Simulation summary

At the DFT (r2SCAN) level, C2 Ca3 Co13 (P6/mmm, #191) shows a volume of 12.7 Å³ per atom. At the r2SCAN+rVV10 level, Al1 F2 N1 Se1 Si1 (Pm, #6) shows a volume of 15.1 Å³ per atom. At the DFT (r2SCAN) level, Ga3 O4 (P21/c, #14) shows a volume of 14.4 Å³ per atom. According to DFT (r2SCAN), C4 Cr1 Fe1 Sc2 (P-6m2, #187) has a volume of 10.4 Å³ per atom. At the r2SCAN+rVV10 level, Au1 F2 Sb1 (C2, #5) shows a volume of 17.4 Å³ per atom. According to r2SCAN+rVV10, Ag2Be2SnS5 (C2) has a volume of 19.4 Å³ per atom. At the DFT (r2SCAN) level, Hf2 N4 Ti1 (C2/m, #12) shows a volume of 11.1 Å³ per atom. At the DFT (r2SCAN) level, Co1 Li1 Si1 (Pnma, #62) shows a volume of 10.8 Å³ per atom. According to DFT (r2SCAN), Cu3RuO4 (P2/m) has a volume of 11.5 Å³ per atom. At the r2SCAN+U level, NaFeOF2 (P63/mmc) shows a volume of 12.1 Å³ per atom. At the r2SCAN+U+rVV10 level, O5 Sn1 V2 (C2/c, #15) shows a volume of 10.8 Å³ per atom. According to DFT (r2SCAN), Y2Ge (I4/mmm) has a volume of 25.7 Å³ per atom.